* Na3LaCl6 (space group R-3), neutral Na vacancy (site 1 of 2), 30-atom cell: r2SCAN+D3(BJ)-ATM total spin moment per cell 1 Bohr magnetons, maximum local spin moment 0.151 Bohr magnetons
* L12 Fe$_{3}$Ge: r²SCAN ΔE$_{f}$ -0.08 eV atom⁻¹
* CsMnBr$_{3}$ (caesium manganese bromide) (space group P6$_{3}$/mmc, hexagonal), neutral manganese vacancy, 30-atom cell: r²SCAN (remark: not the ground state) avg. 1NN radial relaxation around the defect (+ outward, − inward) 0.127 angstrom, greatest distance moved by any host atom 0.265 angstrom
* Rb$_{2}$PdH$_{2}$ (space group I4/mmm, tetragonal), (100)-oriented surface, 10.6 Å film: optPBE-vdW (remark: doubtful: it includes the strain energy of another functional's geometry) surface energy γ 0.57 J/m2
* NiPd$_{2}$Fe (space group P4/mmm, tetragonal): HSE06 magnetic moment 1.32 μB/atom
* RuCuAl$_{2}$ (space group Fm-3m, cubic), (110)-oriented surface, 10.5 Å film: HSE06 work function Φ 4.77 eV
* ordered Cd$_{0.4}$Zn$_{0.6}$S (space group C2, monoclinic), (100)-oriented surface, 8.8 Å film: PBEsol surface energy γ 0.88 J/m2
* BaO (baria) (space group P4$_{2}$/mnm, tetragonal), yttrium substituting for barium, 1 in 16: HSE06 (remark: doubtful: it includes the strain energy of another functional's geometry) energy of substitution -1.61 eV
* In6P2As3Sb (space group Pmm2): HSE06 calculated max. energy gap near E$_{F}$ 0.314 eV, calculated occupied-unoccupied gap 0.314 eV
* V$_{3}$Rh$_{2}$Pt (space group P4/mmm, tetragonal): PBEsol DOS within ~0.2 eV of E$_{F}$ 1.018 states/eV per atom, isotropic shear modulus μ (Hill approximation) 123.7 GPa, VRH Young's modulus 320.6 GPa, elastic modulus C$_{11}$ 499.9 GPa, elastic modulus C$_{12}$ 108.3 GPa, elastic modulus C$_{13}$ 179.1 GPa
* Y$_{2}$ScAlO$_{6}$ (space group P2$_{1}$/c, monoclinic), (010)-oriented surface, 5.5 Å film: HSE12 calculated bandgap energy 4.99 eV
* LaCrAs2 (space group R-3m): MACE-MPA-0 (machine-learned potential) softest optical mode frequency at q = 0 (negative if unstable) 127.6 1/cm